{"compound": "Ag at the (11-21)[1-100] symmetric tilt grain boundary in hcp Ru", "system": "substituting for Ru, 2.39 solute atoms per nm²", "method": "r2SCAN", "shortest Ag-Ru distance [Å]": 2.59, "Bader charge of the Ag solute [e]": -0.11, "expansion normal to the boundary, relative to the clean one [Å]": 0.04}